Calculated properties

As_Se (site 2 of 7) in Be3Cd2Zn2Se7 (space group Cm) (1-in-21 replacement) was studied in r2SCAN+SOC (remark: doubtful: it includes the strain energy of another functional's geometry), where its substitutional energy equals 2.3 eV.

Ta_Ti in TiPt7 (space group C2/m) (1-in-4 replacement) was studied in DFT (PBEsol), where its substitutional energy equals 0.6 eV.

Within DFT (PBEsol), In_Ag in Ba2AgZn4Ge3 (space group P-4m2) (1-in-4 replacement) is found to have a substitutional energy of -0.3 eV.

Within PET-OMat-S (machine-learned potential), Cd_Au (next to 5 Au and 6 Cu) in Au6Cu5 (space group Immm) (1-in-18 replacement) is found to have a substitutional energy of -0.1 eV.

N_C (site 1 of 4) in Si8C7Ge (space group Amm2) (1-in-14 replacement) was studied in optB88-vdW (remark: doubtful: it includes the strain energy of another functional's geometry), where its substitutional energy equals -0.6 eV.

K_La in orthorhombic lanthanum copper oxide (1-in-8 replacement) was studied in DFT-LDA (remark: doubtful: it includes the strain energy of another functional's geometry), where its substitutional energy equals 5.0 eV.

Within optB88-vdW, Ge_C (next to 6 Zr) in ordered Hf0.5Zr1.5AlC (space group P3m1) (1-in-8 replacement) (remark: doubtful: it includes the strain energy of another functional's geometry) is found to have a substitutional energy of 3.2 eV.

Sb substituting for Se in KNa4CuO2Se (space group P4/mmm) (1 in 4) was studied in MACE-MPA-0 (machine-learned potential), where its substitutional energy equals 2.3 eV.

Within DFT (PBEsol), Lu_Ce in CeNi2Al3 (space group P6/mmm) (1-in-6 replacement) is found to have a substitutional energy of -0.1 eV.

Within HSE06 hybrid DFT, In_Zn in RuZn6 (space group Fm-3m) (1-in-24 replacement) is found to have a substitutional energy of 0.7 eV.

Within PET-MAD-S 1.6 (machine-learned potential), Mg substituting for Sr in SrPtPd2As (space group C2/m) (1 in 6) is found to have a substitutional energy of 1.8 eV.

Na substituting for Hg in AgCuHgGeTe4 (space group I-4) (1 in 5) was studied in HSE06 hybrid DFT, where its substitutional energy equals -0.8 eV.

Within DFT (PBEsol), W_Co in full-Heusler Co2FeAl (1-in-16 replacement) is found to have a substitutional energy of 1.7 eV.

Within r2SCAN-L, Zr_Cr in L12 CrPt3 (1-in-8 replacement) (remark: doubtful: it includes the strain energy of another functional's geometry) is found to have a substitutional energy of -2.9 eV.

Ni substituting for Co (site 1 of 3) in RuCo5Al6 (space group C2/m) (1 in 15) was studied in r2SCAN+rVV10, where its substitutional energy equals -0.2 eV.

Within r2SCAN+rVV10, Ga_Zn in Ti3Zn2O (space group P4_132) (1-in-8 replacement) is found to have a substitutional energy of -0.8 eV.

Within HSE06 hybrid DFT, Si_P in dittmarite-type KH2CoPO5 (1-in-4 replacement) (remark: doubtful: the cell isn't fully relaxed) is found to have a substitutional energy of 1.2 eV.

S_N in Na5MoNO4 (space group Cmcm) (1-in-4 replacement) was studied in mBEEF (remark: doubtful: it includes the strain energy of another functional's geometry), where its substitutional energy equals -0.1 eV.

Within DFT (PBEsol), Zr_Ta (site 1 of 2) in TaRh (space group Pmma) (1-in-12 replacement) is found to have a substitutional energy of -0.2 eV.

Within r2SCAN meta-GGA, B substituting for Zn in Cu2ZnGeTe4 (space group I-4) (1 in 5) is found to have a substitutional energy of 2.7 eV.

Within HSE06 hybrid DFT, Cu_Pd (12-fold site) in Pd5HgAs (space group P4/mmm) (1-in-20 replacement) is found to have a substitutional energy of 0.3 eV.

Zn_Pt in Ti6PtSn (space group Pm-3) (1-in-4 replacement) was studied in PBEsol+SOC (remark: doubtful: it includes the strain energy of another functional's geometry), where its substitutional energy equals 1.9 eV.

Within r2SCAN meta-GGA, Cd_Zn (site 2 of 2) in BeHgZn2S4 (space group R3m) (1-in-8 replacement) is found to have a substitutional energy of 0.6 eV.

Within r2SCAN+rVV10, Ni substituting for Al (14-fold site) in LuMn4Al8 (space group C2/m) (1 in 16) is found to have a substitutional energy of 0.8 eV.